First-principles data

| formula | space group | system | method | remark | result |
|---|---|---|---|---|---|
| Si3Ge (space group P-4m2) in which Te replaces 1.56% of the Ge atoms (1.9×10²⁰ cm⁻³) | - | ordered alloy, neutral dopants in a periodic supercell, undoped r2SCAN lattice parameters, without SOC | LAK on r2SCAN geometries | not checked against measurements; its carriers are neither clearly free nor bound | energy of the electron valley a fraction 0.33 from Γ toward Z, referenced to the CBM, undoped host 0.156 eV |
| trigonal Te | - | H in an interstitial position (H_i) | DFT-HSE06 | a charge may not be stable; this method missed its lab check | minimum stable charge state -1 e |
| reaction of the F⁻ anion with TaO(OH)2–OTaO(OH)2 (model compound for Ta2O5) that cleaves the Ta–O linkage in water | - | +3 explicit H₂O, c(etchant) = 1 mol/L, metal first coordinates the entering group, alternative to the most favorable path found | PBE0-D3(BJ)/SMD//B3LYP-D4 | this method missed its lab check; the metal has fewer neighbors than in many solids, so may react far more easily than its film; the metal may hold too few waters; ωB97M-V's barriers on metals are below measured ones; forms with a further bridge, which can be much lower, were left out | ΔG‡ at 25 °C (maximum rise in G from the reactants or any prior minimum) 65.7 kJ/mol |
| β-Si3N4(0001) with 6.0 NH2 and 6.0 NH per nm² | - | C atom (in a molecule with no bond to the surface; bonded to 3 H and N; one of 8 alike) of intact adsorbed Hf(NMe2)4, coverage 0.67 per nm² | PBEsol ΔSCF on r2SCAN+rVV10 geometries | not checked against measurements | core-level C 1s binding-energy shift relative to C bonded to 3 H and N in gaseous Hf(NMe2)4, a mean over 8 such atoms -0.65 eV |
| Re impurity at the coincidence-matched Cu(111)/Ta(110) (bcc) heterointerface | - | substitution at the most compressed Cu site, one solute atom every 0.78 nm², surface cells coinciding 14:10, rotation angle 10.2°, Ta strained 3.1%/-2.7% | DFT-r2SCAN | not checked against measurements; an idealized interface, with no sites tried inside the Ta | solute segregation energy, referenced to a substitutional site in bulk Cu (negative values favour segregation) -0.09 eV |
| gaseous Al(SH)2 | - | name: bis(sulfanyl)aluminium | G0W0@ωB97X-D3(BJ)//ωB97X-D3(BJ) | not checked against measurements | binding energy of the occupied level numbered 7 from the HOMO, degenerate sets counted once 13.1 eV; binding energy of the occupied level numbered 8 from the HOMO, degenerate sets counted once 13.9 eV; binding energy of the occupied level numbered 9 from the HOMO, degenerate sets counted once 15.0 eV; binding energy of the occupied level numbered 10 from the HOMO, degenerate sets counted once 22.3 eV; binding energy of the occupied level numbered 11 from the HOMO, degenerate sets counted once 22.6 eV |
| fluorinated monoclinic HfO2(001) surface with 7.6 bridging F atoms per nm² | - | N atom (bonded to H and 2 C, and to Hf of the surface; donating an H bond to O) of intact adsorbed HNMe2, surface concentration Γ = 0.95 nm⁻² | HSE06 ΔSCF on r2SCAN+rVV10 geometries | not checked against measurements; one of several forms of this termination; the surface is metastable, as it has a lower form | core-level N 1s binding-energy shift relative to N bonded to H and 2 C in gaseous HNMe2 0.81 eV |
| a-In-Zn-O (cation ratio In:Zn = 1:5) | - | O atom (bonded to 1 In and 3 Zn; 3.26 Å from the defect) at an O vacancy holding two H (charge +2; as one H on metal and a hydroxyl; the missing O was bonded to 4 Zn; nearest metals Zn at 1.9 Å, Zn at 2.0 Å, Zn at 2.2 Å, Zn at 2.4 Å and Zn at 2.7 Å) | HSE06 on r2SCAN geometries | such values missed their lab check; a learned potential made the glass | ¹⁷O quadrupolar coupling constant C_Q 2.36 MHz |
| Ru | P63/mmc | ordered alloy with Al on 1 of 16 Ru sites, neutral Ru15Al cell of symmetry P-6m2, in tension along [0001], other stresses relaxed | DFT-r2SCAN | run without spin, though a magnetic state lies lower at the highest stress | transverse strain perpendicular to the loading direction and to [2-1-10] at 1% tensile strain -0.2 %; transverse strain perpendicular to the loading direction and to [2-1-10] at 2.5% tensile strain -0.6 %; transverse strain perpendicular to the loading direction and to [2-1-10] at 5% tensile strain -1.1 %; transverse strain perpendicular to the loading direction and to [2-1-10] at 7.5% tensile strain -1.5 %; transverse strain perpendicular to the loading direction and to [2-1-10] at 10% tensile strain -2.0 %; transverse strain perpendicular to the loading direction and to [2-1-10] at 12.5% tensile strain -2.4 % |
| amorphous In-Ga-Zn-O (In:Ga:Zn = 2:3:1) | - | O atom (bonded to 2 In and 1 Ga; 3.67 Å from the defect) at an O vacancy (charge 0; the missing O was bonded to 2 Ga and 1 Zn; nearest metals Ga at 1.6 Å, Ga at 1.7 Å, Zn at 2.7 Å, Ga at 3.4 Å and Zn at 3.5 Å) | HSE06 on r2SCAN geometries | such values missed their lab check; a learned potential made the glass | ¹⁷O quadrupolar coupling constant C_Q 5.33 MHz |
| In2O3(111) (bixbyite, clean surface) | - | C atom (bonded to O and 2 C) of intact adsorbed acetylacetone (enol), surface concentration Γ = 0.56 nm⁻² | HSE06 ΔSCF on r2SCAN+rVV10 geometries | at best metastable, as a reacted form is lower | C 1s core-level binding energy (CLBE, from the surface's pre-adsorption vacuum level, aligned to one measured peak) 291.15 eV |
| β-Ga2O3 | - | pair made of a Li substitutional on Ga and a Li substitutional on Ga (Li_Ga–Li_Ga), charge -1, spin 1/2, on the Ga site with 4 O at a mean 1.84 Å and the Ga site with 4 O at a mean 1.84 Å, about C2 symmetry, nucleus: Li with 4 O at 1.87 to 2.10 Å, part of the defect, 1.91 Å from the atom with the most spin, mean of 2 alike | DFT-HSE06 | the sign means little, as η is near 1 | ⁷Li quadrupole coupling constant (QCC) -0.24 MHz; asymmetry of the EFG tensor 0.92 |
| gas-phase reaction V(SiH3)Cl3 → VCl3 + SiH3 | - | - | ωB97M-V//PBE0-D3(BJ) | not checked against measurements | reaction free energy at 700 K and 1 bar 19 kJ/mol |
| Li atom dissolved interstitially in amorphous Ir45Ta55 | - | starting positions at the largest voids, after relaxation, mean over sites | PBEsol on r2SCAN geometries | not checked against measurements; a learned potential made the glass | E_sol (ref. bulk Li) 0.31 eV |
| near-interface Ga vacancy in a pseudomorphic Al0.25Ga0.75N/GaN(0001) heterostructure | - | d = 3.6 Å into GaN from interface 1, the (0001) (Ga-polar) face of GaN against Al0.25Ga0.75N, 4-fold N coordination, Fermi level at the GaN valence-band maximum, vs. α-Ga | DFT-r2SCAN | one site in one model; not checked against measurements | E_form(q = 0) 7.44 eV; E_form(q = -1) 8.39 eV; E_form(q = -2) 9.73 eV; E_form(q = -3) 11.47 eV |
| chlorinated rutile TiO2(110), with 2.6 terminal Cl and 2.6 bridging Cl per nm² | - | surface O atom (bonded to H and 2 Ti; donating an H bond to Br; 1.2 Å below the adsorbate-free surface's top heavy atom) beside reacted HBr (split into Br (on Ti) and H (on O)), surface concentration Γ = 0.87 nm⁻² | r2SCAN ΔSCF on r2SCAN+rVV10 geometries | its lab check passed, but had no case like this; other products may be lower | O 1s core-level binding energy (CLBE, from the surface's pre-adsorption vacuum level, aligned to one measured peak) 537.71 eV; ΔEB(O 1s) relative to the substrate line 1.13 eV; O 1s XPS shift due to initial-state effects, measured from the substrate's own peak 0.24 eV; final-state term of ΔEB(O 1s) relative to the substrate peak 0.89 eV |